Computed values

Cu₃AgZn₂Si₂S₈ (#5) / PET-OMAD-S (machine-learned potential) / Hill shear modulus 31.66 GPa / E_VRH 84.39 GPa / Poisson's ratio (Hill) 0.333 / longitudinal sound speed in the polycrystalline material 5.458 km/s / isotropic aggregate V_S 2.734 km/s / θ_D from the mean sound velocity 347.2 K